Calculated properties

Crystal  System  Theory  Remark  C_Q(¹⁷O) [MHz]
am-InGaZnO4  O atom (bonded to 2 Ga and 1 Zn; 3.84 Å from the defect) at interstitial H (charge -1; as a hydroxyl; nearest metals Zn at 2.3 Å, Zn at 2.5 Å, Zn at 2.6 Å, In at 2.7 Å and Ga at 3.3 Å)  HSE06 on r²SCAN geometries  such values missed their lab check; a learned potential made the glass; it may ionize in a larger cell; metals trap two of the electrons, and in HSE06 such forms are almost never as stable as charge +1  5.83